Q: What does DFT (r2SCAN) give for the (112) surface plane of RhLaSi₃ [I4mm]?
A: The γ_surf is 1.28 J m⁻².

Q: What does r2SCAN+rVV10 give for the (001) surface plane of TaAuCuAgTe₄ [P4̄2m]?
A: The γ_surf is 0.45 J m⁻².

Task: estimate the DFT (r2SCAN) result for the (301) surface plane of Mn₄Cu₃NaO₁₂ [Im3̄].
Answer: γ_surf 1.46 J m⁻²

Task: estimate the DFT (r2SCAN) result for the (150) surface plane of SnSr₂O [Cmcm].
Answer: γ_surf 0.67 J m⁻²

Q: What does r2SCAN+rVV10 give for the (001) surface plane of gold(I) iodide [Cmcm] (remark: perhaps lowered by a distortion)?
A: The γ_surf is 0.25 J m⁻².

Q: What does DFT (r2SCAN) give for the (100) surface of InGa2N3 [Cmc21]?
A: The γ_surf is 1.75 J m⁻².

Task: estimate the DFT (r2SCAN) result for the (10-1) surface of Rb3AlO3 [P-1].
Answer: γ_surf 0.31 J m⁻²

Task: estimate the r2SCAN+rVV10 result for the (112̄0) surface plane of BiCsO₂ [R3̄].
Answer: γ_surf 0.31 J m⁻²

Q: What does DFT (r2SCAN) give for the (001) surface plane of Ti₈C₃N₄ [I4/mmm]?
A: The γ_surf is 1.78 J m⁻².

Task: estimate the r2SCAN+rVV10 result for the (001) surface plane of Be₂BaN₂ [I4/mcm] (remark: may be polar).
Answer: γ_surf 1.84 J m⁻²

Q: What does DFT (LDA) give for the (011) surface plane of Pt₇RuV₄ [Cmm2]?
A: The γ_surf is 2.71 J m⁻².

Q: What does DFT-PBEsol give for the (001) surface of NiPt3Si4 [Pm] (no spin)?
A: The γ_surf is 1.64 J m⁻².

Task: estimate the DFT (r2SCAN) result for the (301̄) surface plane of VGd₄O₄Se₃ [P2/m].
Answer: γ_surf 0.71 J m⁻²

Q: What does DFT (r2SCAN) give for the (501) surface of CdIn3GeN5 [C2221]?
A: The γ_surf is 1.59 J m⁻².

Task: estimate the DFT (r2SCAN) result for the (101̄4) surface plane of Ir₄Pb₃O₁₄ [R3̄m].
Answer: γ_surf 1.34 J m⁻²

Task: estimate the DFT (r2SCAN) result for the (10-11) surface of GaZr3N2 [P63/mmc].
Answer: γ_surf 1.79 J m⁻²